Calculated properties

With HSE06@PBE, we obtain for Hf2S3O (P21) (biaxially strained by -2.4% in the (100) plane) a calculated smallest direct gap of 2.562 eV. With HSE06@PBE, we obtain for Mg2CdCaS4 (Cm) a calculated smallest direct gap of 3.614 eV.